DFT results

Formula  Space group  Functional  Result
Sc3Zr6Hg4B16  C2/m  r2SCAN  density 7.58 g/cm3; formation energy with respect to competing phases 18 meV/atom; atomisation energy per atom 5.95 eV/atom; DOS(E_F) 0.20 per eV per atom
Al3VO6  P-1  r²SCAN+U  density 3.84 g/cm3; formation energy with respect to competing phases 29 meV/atom
Ni3P2  Cmcm  r2SCAN  density 6.38 g/cm3; atomisation energy per atom 4.57 eV/atom; DOS(E_F) 0.559 per eV per atom
Ba4Ge2O  P2_1/m  r²SCAN+rVV10  density 4.98 g/cm3; formation energy with respect to competing phases 120 meV/atom; atomisation energy per atom 4.05 eV/atom; DOS(E_F) 0.17 per eV per atom
Bi3HfTiTa11O36  P1  r²SCANh  density 8.44 g/cm3; formation energy with respect to competing phases 57 meV/atom
ScZrTe4  P2/m  r²SCAN+rVV10  density 5.86 g/cm3; formation energy with respect to competing phases 63 meV/atom; atomisation energy per atom 4.45 eV/atom; DOS(E_F) 0.36 per eV per atom
Sr4AgInTe2O12  P-1  r2SCAN  density 6.15 g/cm3; formation energy with respect to competing phases 1 meV/atom; atomisation energy per atom 4.67 eV/atom
D022 vanadium trialuminide  I4/mmm  r2SCAN  density 3.79 g/cm3; atomisation energy per atom 4.20 eV/atom; DOS(E_F) 0.171 per eV per atom
Hf2GeAs  P6_3/mmc  r2SCAN  density 10.40 g/cm3; formation energy with respect to competing phases 34 meV/atom; atomisation energy per atom 5.76 eV/atom; DOS(E_F) 0.44 per eV per atom
ScCu2As2  P-3m1  r²SCAN+rVV10  density 6.33 g/cm3; formation energy with respect to competing phases 11 meV/atom; atomisation energy per atom 4.36 eV/atom; DOS(E_F) 0.40 per eV per atom
cesium monosilicide  I-42m  r²SCAN+rVV10  density 3.24 g/cm3; formation energy with respect to competing phases 96 meV/atom; atomisation energy per atom 2.89 eV/atom
Cu6GaGe  P-6m2  r2SCAN  density 8.87 g/cm3; formation energy with respect to competing phases 16 meV/atom; atomisation energy per atom 3.80 eV/atom; DOS(E_F) 0.30 per eV per atom